Compound; System; Theory; Remark; Adsorption energy of the intact molecule, negative when bound [eV]
amorphous HfO2 with 6.7 OH/nm²; "H2O adsorbed on a full inhibitor layer of methanethiol (bound by MeSH + OH* → CH3S* + H2O; 3.3 per nm²), 1.19 nm² cell"; r2SCAN+rVV10; "this method missed its lab check on layers' densities and losses; one patch of a glass that a learned potential made"; -0.61
bare cubic TaN(100), distorted; MoO2Br2 adsorbed, 1.54 nm² cell; rev-vdW-DF2//r2SCAN+rVV10; "not checked against measurements; its electronic state is in doubt; the ideal slab's distortion is peculiar to this cell"; -5.80